Calculated properties

DD-PBE0 predicts that interstitial H in amorphous In2O3 (mean over sites) (remark: a learned potential made the glass; not checked against measurements) has a lowest one-hop O–O proton transfer barrier, q = +1 of 0.59 eV.

HSE06 (relaxed in HSE06) predicts that a V_O+2H complex in a-InGaZnO (In:Ga:Zn = 3:2:1) (mean of the values at the individual sites) (remark: a learned potential made the glass; not checked against measurements; in r2SCAN it would probably ionise first at some sites; a larger cell would probably lower r2SCAN's barrier at some sites) has a lowest activation energy Ea for forming H2 from two metal–hydrogen bonds in one step (charge 0) of 1.34 eV.

HSE06 (relaxed in HSE06) gives oxygen vacancy occupied by two hydrogen atoms in low-density amorphous InGaZnO4 (4.75 g/cm³) (mean of the values at the individual sites) (remark: a learned potential made the glass; not checked against measurements) a ΔE‡ of the lowest-barrier H hop among metals, defect charge 0 of 0.67 eV.

HSE06 hybrid DFT predicts that one H substituting for O in amorphous In-Ga-Zn oxide (In:Ga:Zn = 3:1:2) (mean over the 3 sites having 3 In and 1 Zn as neighbours) (remark: a learned potential made the glass; not checked against measurements; in r2SCAN it would probably ionise first at some sites) has a smallest single-jump barrier for metal-bonded H to form a hydroxyl group, charge state +1 of 1.62 eV.

HSE06 hybrid DFT predicts that missing oxygen atom in amorphous In-Zn oxide with an In-to-Zn atomic ratio of 5:1 (averaged over 7 O sites, each coordinated by 3 In) (remark: a learned potential made the glass; not checked against measurements) has a lowest vacancy hopping barrier for a single hop in the +2 charge state of 0.50 eV.

r2SCAN meta-GGA gives a V_O+2H complex in a-InGaZnO (In:Ga:Zn = 2:3:1) (mean of the values at the individual sites) (remark: a learned potential made the glass; not checked against measurements) a lowest single-step Ea (2 M–H → M–H + O–H, q = 0) of 1.39 eV.

HSE06 (relaxed in HSE06) predicts that oxygen vacancy in amorphous In–Ga–Zn–O (In:Ga:Zn = 10:1:1) (mean of the values at the individual sites) (remark: a learned potential made the glass; not checked against measurements) has a lowest vacancy hopping barrier for a single hop in the +2 charge state of 0.50 eV.

DD-PBE0 predicts that a molecule of H2 occupying an interstice in an amorphous oxide of In and Zn in the atomic ratio 1:3 (sites beside voids, averaged) (remark: a learned potential made the glass; not checked against measurements) has a minimum activation energy for one-step splitting of H2 into one metal-bonded H and one OH group at charge 0 of 0.38 eV and a minimum activation energy for a single H2 diffusion jump in the 0 charge state of 0.88 eV.

HSE06 hybrid DFT gives H_i in a-In-Zn-O (In:Zn = 2:1) (average over 9 sites with 2 In around the site) (remark: a learned potential made the glass; not checked against measurements; in r2SCAN it would probably ionise first at some sites; a larger cell would probably lower r2SCAN's barrier at some sites) a ΔE‡ of the lowest-barrier H hop among metals, defect charge -1 of 0.98 eV.

DD-PBE0 gives a-In-Ga-Zn-O (In:Ga:Zn = 2:2:1) containing an H_i defect (mean of the values at the individual sites) (remark: a learned potential made the glass; not checked against measurements) a lowest one-hop O–O proton transfer barrier, q = +1 of 0.69 eV.

HSE06 hybrid DFT predicts that a molecule of H2 occupying an interstice in an amorphous oxide of In and Ga in the atomic ratio 2:1 (sites beside voids, averaged) (remark: a learned potential made the glass; not checked against measurements) has a minimum activation energy for one-step splitting of H2 into one metal-bonded H and one OH group at charge 0 of 0.71 eV and a minimum activation energy for a single H2 diffusion jump in the 0 charge state of 1.19 eV.

r2SCAN meta-GGA gives an H-occupied O vacancy in amorphous In-Ga oxide with In:Ga = 1:1 (mean of the values at the individual sites) (remark: a learned potential made the glass; not checked against measurements; in r2SCAN it would probably ionise first at some sites) a smallest single-jump barrier for metal-bonded H to form a hydroxyl group, charge state +1 of 1.15 eV and a ΔE‡ of the lowest-barrier H hop among metals, defect charge +1 of 1.55 eV.

DD-PBE0 gives the interstitial H2 molecule in Ga2O3 (amorphous) (sites beside voids, averaged) (remark: a learned potential made the glass; not checked against measurements) a minimum activation energy for one-step splitting of H2 into one metal-bonded H and one OH group at charge 0 of 0.92 eV and a minimum activation energy for a single H2 diffusion jump in the 0 charge state of 1.38 eV.

HSE06 hybrid DFT predicts that a-In-Ga-Zn-O (In:Ga:Zn = 3:1:1) containing an H_i defect (mean over 13 sites with 3 In around the hydroxyl's O) (remark: a learned potential made the glass; not checked against measurements) has a lowest one-hop O–O proton transfer barrier, q = +1 of 0.61 eV.

DD-PBE0 gives two H trapped at one O vacancy in amorphous Ga–Zn–O with an Ga:Zn cation ratio of 1:5 (mean of the values at the individual sites) (remark: a learned potential made the glass; not checked against measurements) a ΔE‡ of the lowest-barrier H hop among metals, defect charge 0 of 0.70 eV, a lowest single-step Ea (2 M–H → M–H + O–H, q = 0) of 2.03 eV and a lowest activation energy Ea for forming H2 from two metal–hydrogen bonds in one step (charge 0) of 1.97 eV.

DD-PBE0 gives oxygen vacancy in amorphous In–Ga–Zn–O (In:Ga:Zn = 1:2:1) (mean of the values at the individual sites) (remark: a learned potential made the glass; not checked against measurements) a lowest vacancy hopping barrier for a single hop in the +2 charge state of 0.60 eV.

HSE06 hybrid DFT predicts that interstitial H in amorphous In-Ga-Zn oxide (In:Ga:Zn = 4:2:3) (mean over 5 sites with 1 In + 2 Zn around the hydroxyl's O) (remark: a learned potential made the glass; not checked against measurements) has a lowest one-hop O–O proton transfer barrier, q = +1 of 0.61 eV.

HSE06 (relaxed in HSE06) predicts that interstitial H in amorphous In-Ga oxide (In:Ga = 3:1) (mean over sites) (remark: a learned potential made the glass; not checked against measurements) has a lowest one-hop O–O proton transfer barrier, q = +1 of 0.56 eV.

HISS gives H_i in a-In-Ga-O (In:Ga = 1:5) (mean of the values at the individual sites) (remark: a learned potential made the glass; not checked against measurements; in r2SCAN it would probably ionise first at some sites) a ΔE‡ of the lowest-barrier H hop among metals, defect charge -1 of 0.87 eV.

HSE06 hybrid DFT gives missing oxygen atom in amorphous In-Zn oxide with an In-to-Zn atomic ratio of 1:5 (mean of the values at the individual sites) (remark: a learned potential made the glass; not checked against measurements) a lowest vacancy hopping barrier for a single hop in the +2 charge state of 0.64 eV.

DD-PBE0 predicts that an interstitial H2 in amorphous InGaZnO_x (In:Ga:Zn = 1:3:6) (sites beside voids, averaged) (remark: a learned potential made the glass; not checked against measurements) has a minimum activation energy for one-step splitting of H2 into one metal-bonded H and one OH group at charge 0 of 0.52 eV and a minimum activation energy for a single H2 diffusion jump in the 0 charge state of 0.96 eV.

HSE06 (relaxed in HSE06) gives an O vacancy holding one H in amorphous In-Ga-Zn oxide (In:Ga:Zn = 1:1:4) (mean over sites) (remark: a learned potential made the glass; not checked against measurements; in r2SCAN it would probably ionise first at some sites) a smallest single-jump barrier for metal-bonded H to form a hydroxyl group, charge state +1 of 1.37 eV and a ΔE‡ of the lowest-barrier H hop among metals, defect charge +1 of 1.83 eV.

HSE06 hybrid DFT predicts that missing oxygen atom in amorphous Ga-Zn oxide with an Ga-to-Zn atomic ratio of 1:1 (O coordination 1 Ga + 2 Zn, mean of 4 sites) (remark: a learned potential made the glass; not checked against measurements) has a lowest vacancy hopping barrier for a single hop in the +2 charge state of 0.73 eV.

HSE06 (relaxed in HSE06) gives oxygen vacancy in amorphous In–Ga–Zn–O (In:Ga:Zn = 2:1:2) (mean of the values at the individual sites) (remark: a learned potential made the glass; not checked against measurements) a lowest vacancy hopping barrier for a single hop in the +2 charge state of 0.60 eV.